At the rSCAN level, Cu2S4SiSr (I-42m) shows a computed VBM–CBM gap of 1.72 eV. In the lab, Cu2S4SiSr (trigonal) shows a band gap of 3.4 eV.

According to WC, the mercury zinc cadmium selenide HgZnCdSe3 (Cc) (+2% strain along [010], no Poisson relaxation) (remark: doubtful: the gap is so narrow that the bands may be crossed or inverted) has a computed VBM–CBM gap of 0.04 eV.

At the HSE level, the lanthanum scandium oxide La4Sc2O9 (P3m1) shows a computed VBM–CBM gap of 4.66 eV.

According to optB88-vdW, the calcium tantalum germanide CaTaGe (P4/nmm) has a computed VBM–CBM gap of 0.00 eV.

At the HSE level, ZrSi4C5 (P3m1) shows a computed VBM–CBM gap of 1.64 eV.

At the DSH level, the silver zinc iodide AgZn2I5 (P1) (at p = 3 GPa) shows a computed VBM–CBM gap of 3.85 eV.

According to r²SCAN, iridium triantimonide (Im-3) ((111) in-plane biaxial strain of -0.8%) has a computed VBM–CBM gap of 0.39 eV.

According to HSE12s, CaMg2Cd2 intermetallic (I4/mmm) (using the CaMg2Zn2 cell parameters) has a computed VBM–CBM gap of 0.00 eV.

According to r2SCAN+D3(BJ)-ATM, the cesium barium platinum oxide Cs2BaPtO4 (I-4m2) has a computed VBM–CBM gap of 0.00 eV.

At the LDA level, CdSSeSr (R3m) (remark: doubtful: the result may owe much to the strain of another method's geometry) shows a computed VBM–CBM gap of 1.38 eV.

At the rVV10 level, the magnesium gold fluoride MgAu2F8 (C2/m) ((001) in-plane biaxial strain of -1.5%) shows a computed VBM–CBM gap of 1.52 eV.

At the r2SCAN+D3(BJ)-ATM level, BIn4N2Sb3 (R3m) shows a computed VBM–CBM gap of 0.00 eV.